Simulation summary

When Zr₃MoC₄ (R-3m) is calculated with PET-OMat-S (machine-learned potential), the B0 is 240 GPa.
When a (11-20) slab of CoPtSi₄ (R-3m) (7.8 Å thick film) is calculated with PBE, the mean nearest-neighbour distance is 2.349 angstrom, the film thickness t from the outermost nuclear positions is 6.096 angstrom and the minimum atomic pair distance r_min is 2.287 angstrom.
We ran PBEsol on Co₃Ge₂ (P-6m2) and found that its E_form is -0.16 eV per atom.
When a (10-10) slab of RhCo₂ (P-3m1) (11.3 Å thick film) is calculated with LDA, the magnetization M is 1.31 μB/atom.
We ran PBE on a (11-20) slab of NaBiSSe (R3m) (8.3 Å thick film) and found that its mean nearest-neighbour distance is 2.675 angstrom, its film thickness t from the outermost nuclear positions is 6.499 angstrom and its minimum atomic pair distance r_min is 2.571 angstrom.
Experiment gives ZnSe (F-43m) an electron affinity of 4.09 eV (approximate value). When a (10-10) slab of hexagonal zinc(II) selenide (10.5 Å thick film) is calculated with r2SCAN, the electron affinity is 3.70 eV.
We ran MACE-MPA-0 (machine-learned potential) on a neutral Ti vacancy in BaTiO3 (Amm2) (under -1.6% of biaxial strain in the (001) plane, 30-atom cell, from the pure elements) and found that its E_form is 13.50 eV.
We ran PBE+D4 on In₃AsP₂ (P4mm) and found that its DOS within ~0.4 eV of EF is 0.382 states/eV per atom.
Experimentally, WS2 (P63/mmc) has a = 3.18 Å (tungstenite) and a density of 7.51 g/cm³. We ran r2SCAN+rVV10 on 2H-tungsten disulphide and found that its a is 3.173 angstrom, its lattice constant c is 12.48 angstrom, its theoretical density is 7.566 g/cm^3, its mean nearest-neighbour distance is 2.409 angstrom and its average interlayer spacing is 6.240 angstrom.
Experimentally, SrHfO3 (Pnma) has a formation enthalpy of -426.26 kcal/mol (298 K). We ran SevenNet-l3i5 (machine-learned potential) on orthorhombic perovskite strontium hafnium oxide (Pnma) and found that its E_form is -3.40 eV per atom.
When a sheet of Sb₂SeTe₂ is calculated with PBEsol (remark: doubtful), the electron affinity is 4.67 eV.
We ran PBE on substitutional Zn on the In site (Zn_{In}) in InGaO₃ (R32) (site fraction 1/8) and found that its ΔE_sub is 2.05 eV.
When SiSSe (P3m1) is calculated with LDA, the reciprocal of the direction-averaged inverse hole effective mass is 0.513 m_0.
When GaSb (gallium(III) antimonide) (I-4m2) is calculated with revTPSS, the DOS within ~0.4 eV of EF is 0.380 states/eV per atom.
When a (100) slab of Sr₂FeO₃Cl (P4/nmm) (5.8 Å thick film) is calculated with PBEsol (remark: not the ground state; doubtful: differences from other cells or methods may come from unequal k-meshes, smearings or other settings), the largest atomic spin magnetic moment is 3.169 μ_B.
When a (110) slab of BeZnO₂ (I-42d) (4.5 Å thick film) is calculated with LDA, the ionization energy is 6.63 eV.